According to r2SCAN, Nb₂Ru (No. 164) (at 4 GPa) has a lowest optical phonon at the zone centre (negative if imaginary) of 175.2 cm⁻¹.
At the r2SCAN level, YTl₂BiS₄ (No. 10) shows an energy of formation of -1.14 eV/atom.
According to LAK, Cs4SnPbSb4 (I222) (remark: doubtful: it includes the strain energy of another functional's geometry) has an energy of formation of -0.44 eV/atom.
At the HSE06 level, MgGaAlSeS₂Te (No. 1) shows a density of 3.623 g/cm³, a mean distance to the nearest neighbour of 2.368 Å, a lattice constant a of 5.684 Å, a lattice constant b of 5.934 Å, a lattice constant c of 6.576 Å and a mean distance from Se to its 3 nearest neighbours of 2.469 Å.